According to HISS + one-dimensional multiphonon theory with HSE06 coupling, a carbon divacancy (V_C–V_C) in 4H-SiC [P6₃mc] (both defects at cubic (k) sites of the C sublattice, net magnetic moment 0 μB when the charge is 0 and 1 μB when it is -1) (remark: from an extrapolated curve; such values missed their lab check badly, and real capture can be far faster) has a σn(T = 300 K) for direct multiphonon capture of an electron at a defect of charge 0 of 3.2e-16 cm².
At the r2SCAN + one-dimensional multiphonon theory with HSE06 coupling level, Ag on Ga's site in beta-Ga2O3 [C2/m] (on the Ga site with 6 O neighbours at a mean 2.00 Å, net spin 2 μB at charge 0 and 1 μB at charge -1) (remark: the host also self-traps holes; from an extrapolated curve; other routes probably dominate; such values missed their lab check badly, and real capture can be far faster) shows a σp (direct multiphonon, 300 K, q = -1) of 3.9e-16 cm².
At the r2SCAN + one-dimensional multiphonon theory with HSE06 coupling level, a Pt substitutional on Ga in CuAu-I ordered In₀.₅Ga₀.₅As [P4̄m2] (net spin moment: 0 μB for charge +1, 1 μB for charge 0) (remark: the spin is unsure; other routes probably dominate; such values missed their lab check badly, and real capture can be far faster) shows a σn(T = 300 K) for direct multiphonon capture of an electron at a defect of charge +1 of 4.3e-21 cm².
At the HSE06 + one-dimensional multiphonon theory level, As on Hf's site in monoclinic HfO2 [P21/c] (net spin 1 μB at charge 0 and 0 μB at charge -1) (remark: one charge is never the lowest (negative U); the host also self-traps holes; from an extrapolated curve; other routes probably dominate; near or past the s-wave limit, so it only shows fast capture; such values missed their lab check badly, and real capture can be far faster) shows a σp (direct multiphonon, 300 K, q = -1) of 4.3e-16 cm², a σp (direct multiphonon, 150 K, q = -1) of 3.7e-16 cm², a σp (direct multiphonon, 450 K, q = -1) of 7.1e-16 cm², a Cp (300 K, direct multiphonon capture, defect charge q = -1 before capture) of 2.8e-09 cm³/s and a local Arrhenius activation energy of the cross-section for capturing a hole at charge -1, near 300 K of 0.02 eV.
According to r2SCAN + one-dimensional multiphonon theory with HSE06 coupling, a Si vacancy in zinc-blende Si₀.₅Ge₀.₅ [F4̄3m] (ordered-alloy cell, N↑ − N↓ equivalent to 3 μB with defect charge -1 and 2 μB with defect charge -2) (remark: the spin is unsure; such values missed their lab check badly, and real capture can be far faster) has a σn(T = 300 K) for direct multiphonon capture of an electron at a defect of charge -1 of 2.1e-16 cm².
According to HISS + one-dimensional multiphonon theory with HSE06 coupling, P on O's site in MgO [Fm-3m] (net spin 2 μB at charge +1 and 1 μB at charge 0) (remark: the carrier changes its orbital on the way; from an extrapolated curve; such values missed their lab check badly, and real capture can be far faster) has a σp (direct multiphonon, 300 K, q = 0) of 2.1e-20 cm².
According to HISS + one-dimensional multiphonon theory with HSE06 coupling, a Zn vacancy in InGaZnO₄ (indium gallium zinc oxide) [P2/m] (ordered cations, spin moment of 1 μB in the +1 charge state and 0 μB in the 0 charge state) (remark: one charge is never the lowest (negative U); from an extrapolated curve; such values missed their lab check badly, and real capture can be far faster) has a σp (direct multiphonon, 300 K, q = 0) of 1.1e-14 cm².
At the r2SCAN + one-dimensional multiphonon theory with HSE06 coupling level, an interstitial Rh atom in Si (net spin moment: 1 μB for charge 0, 0 μB for charge -1) (remark: from an extrapolated curve; other routes probably dominate; such values missed their lab check badly, and real capture can be far faster) shows a σp (direct multiphonon, 300 K, q = -1) of 3.3e-15 cm².
According to HSE06 + one-dimensional multiphonon theory, a Sn substitutional on Si in β-Si₃N₄ (net spin moment: 1 μB for charge -1, 0 μB for charge -2) (remark: one charge is never the lowest (negative U); it has rearranged away from the named sites; one vibration describes it poorly; depends on where the coupling is taken; such values missed their lab check badly, and real capture can be far faster) has a σn(T = 300 K) for direct multiphonon capture of an electron at a defect of charge -1 of 8.5e-18 cm², a σn(T = 150 K) for direct multiphonon capture of an electron at a defect of charge -1 of 9.4e-19 cm², a σn(T = 450 K) for direct multiphonon capture of an electron at a defect of charge -1 of 2.3e-17 cm², an electron trapping coefficient at 300 K via direct multiphonon emission, trap charge state -1 prior to capture of 1.2e-10 cm³/s and an activation energy of the electron capture cross-section near 300 K, charge state -1 of 0.07 eV.
At the HSE06 + one-dimensional multiphonon theory level, a vacancy–H defect pair (V_N–Hᵢ) in GaN (gallium nitride) (net spin moment: 0 μB for charge +2, 1 μB for charge +1) (remark: one charge is never the lowest (negative U); one vibration describes it poorly; from an extrapolated curve; near or past the s-wave limit, so it only shows fast capture; such values missed their lab check badly, and real capture can be far faster) shows a σn(T = 300 K) for direct multiphonon capture of an electron at a defect of charge +2 of 3.6e-13 cm², a σn(T = 150 K) for direct multiphonon capture of an electron at a defect of charge +2 of 5.4e-13 cm², a σn(T = 450 K) for direct multiphonon capture of an electron at a defect of charge +2 of 2.8e-13 cm², an electron trapping coefficient at 300 K via direct multiphonon emission, trap charge state +2 prior to capture of 9.5e-06 cm³/s and an activation energy of the electron capture cross-section near 300 K, charge state +2 of -0.01 eV.
According to DD-r2SCAN + one-dimensional multiphonon theory with HSE06 coupling, an As–vacancy defect pair (As_Si–V_O) in α-quartz SiO₂ (net magnetization 0 μB (q = +1), 1 μB (q = 0), metastable geometry for q = 0) (remark: one vibration describes it poorly; from an extrapolated curve; near or past the s-wave limit, so it only shows fast capture; such values missed their lab check badly, and real capture can be far faster) has a σn(T = 300 K) for direct multiphonon capture of an electron at a defect of charge +1 of 5.4e-13 cm².
According to r2SCAN + one-dimensional multiphonon theory with HSE06 coupling, a N vacancy in AlN (aluminum nitride) (net spin moment: 1 μB for charge +2, 0 μB for charge +1) (remark: such values missed their lab check badly, and real capture can be far faster) has a σp (direct multiphonon, 300 K, q = +1) of 1.5e-20 cm².
According to HSE06 + one-dimensional multiphonon theory, an O–Zn defect pair (O_P–Zn_Ga) in GaP (gallium phosphide) (net spin moment: 1 μB for charge -1, 0 μB for charge -2) (remark: one charge is never the lowest (negative U); the pair isn't bound at some charges; one vibration describes it poorly; depends on where the coupling is taken; such values missed their lab check badly, and real capture can be far faster) has a σn(T = 300 K) for direct multiphonon capture of an electron at a defect of charge -1 of 9.4e-16 cm², a σn(T = 150 K) for direct multiphonon capture of an electron at a defect of charge -1 of 1.5e-16 cm², a σn(T = 450 K) for direct multiphonon capture of an electron at a defect of charge -1 of 1.8e-15 cm², an electron trapping coefficient at 300 K via direct multiphonon emission, trap charge state -1 prior to capture of 1.8e-08 cm³/s and an activation energy of the electron capture cross-section near 300 K, charge state -1 of 0.05 eV.
According to DD-r2SCAN + one-dimensional multiphonon theory with HSE06 coupling, a S substitutional on O in monoclinic ZrO₂ [P2₁/c] (3-coordinate O site, mean O–Zr bond length 2.09 Å, spin-only moments 0 μB (charge +6) and 1 μB (charge +5), charge +5 in a higher-lying local minimum) (remark: it has rearranged away from the named sites; one charge is never the lowest (negative U); an unsure charge correction; from an extrapolated curve; near or past the s-wave limit, so it only shows fast capture; such values missed their lab check badly, and real capture can be far faster) has a σn(T = 300 K) for direct multiphonon capture of an electron at a defect of charge +6 of 1.8e-14 cm².
At the r2SCAN + one-dimensional multiphonon theory with HSE06 coupling level, a Sn–H defect pair (Sn_Ge–Hᵢ) in Ge (net spin moment: 1 μB for charge 0, 0 μB for charge -1) (remark: one charge is never the lowest (negative U); the carrier changes its orbital on the way; from an extrapolated curve; other routes probably dominate; such values missed their lab check badly, and real capture can be far faster) shows a σn(T = 300 K) for direct multiphonon capture of an electron at a defect of charge 0 of 9.4e-18 cm².
At the HSE06 + one-dimensional multiphonon theory level, an Ag substitutional on Ti in rutile TiO₂ [P4₂/mnm] (net magnetization 1 μB (q = 0), 0 μB (q = -1), metastable geometry for q = 0) (remark: the spin is unsure; depends on the cell's size; the host also self-traps holes; other routes probably dominate; such values missed their lab check badly, and real capture can be far faster) shows a σp (direct multiphonon, 300 K, q = -1) of 2e-18 cm², a σp (direct multiphonon, 150 K, q = -1) of 3.3e-18 cm², a σp (direct multiphonon, 450 K, q = -1) of 1.4e-18 cm², a Cp (300 K, direct multiphonon capture, defect charge q = -1 before capture) of 1.4e-11 cm³/s and a local Arrhenius activation energy of the cross-section for capturing a hole at charge -1, near 300 K of -0.02 eV.
At the HSE06 + one-dimensional multiphonon theory level, Al on In's site in bixbyite In2O3 [Ia-3] (on the In site with 6 O neighbours at a mean 2.18 Å, net spin 1 μB at charge +1 and 0 μB at charge 0, in a metastable form at charge +1) (remark: the host also self-traps holes; from an extrapolated curve; such values missed their lab check badly, and real capture can be far faster) shows a σp (direct multiphonon, 300 K, q = 0) of 5.3e-16 cm², a σp (direct multiphonon, 150 K, q = 0) of 3.3e-16 cm², a σp (direct multiphonon, 450 K, q = 0) of 6.9e-16 cm², a Cp (300 K, direct multiphonon capture, defect charge q = 0 before capture) of 2.8e-09 cm³/s and a local Arrhenius activation energy of the cross-section for capturing a hole at charge 0, near 300 K of 0.02 eV.
At the r2SCAN + one-dimensional multiphonon theory with HSE06 coupling level, Fe on C's site in C [Fd-3m] (net spin 1 μB at charge +1 and 0 μB at charge 0) (remark: one charge would lose its carrier to a band; other routes probably dominate; depends on where the coupling is taken; such values missed their lab check badly, and real capture can be far faster) shows a σp (direct multiphonon, 300 K, q = 0) of 1.4e-21 cm².
According to HISS + one-dimensional multiphonon theory with HSE06 coupling, a Si vacancy in sinoite (Si₂N₂O) (net spin moment: 1 μB for charge +1, 0 μB for charge 0) (remark: near or past the s-wave limit, so it only shows fast capture; such values missed their lab check badly, and real capture can be far faster) has a σp (direct multiphonon, 300 K, q = 0) of 3.7e-15 cm².
According to r2SCAN + one-dimensional multiphonon theory with HSE06 coupling, P on O's site in α-Al2O3 [R-3c] (net spin 0 μB at charge +3 and 1 μB at charge +2, in a metastable form at charge +2) (remark: it has rearranged away from the named sites; one charge is never the lowest (negative U); other routes probably dominate; depends on where the coupling is taken; such values missed their lab check badly, and real capture can be far faster) has a σn(T = 300 K) for direct multiphonon capture of an electron at a defect of charge +3 of 3.8e-18 cm².
At the HISS + one-dimensional multiphonon theory with HSE06 coupling level, Fe on In's site in zinc-blende InP [F-43m] (net spin 5 μB at charge 0 and 4 μB at charge -1) (remark: this level is far from its measurements; other routes probably dominate; such values missed their lab check badly, and real capture can be far faster) shows a σp (direct multiphonon, 300 K, q = -1) of 7.3e-17 cm².